Simulation summary

| compound | symmetry | system | functional | density of states within about 0.2 eV of the Fermi energy [states/eV per atom] |
|---|---|---|---|---|
| Ti2La3N6 | I4/mmm | (1 0 1) slab, film thickness 11.6 Å | OFR2 | 0.374 |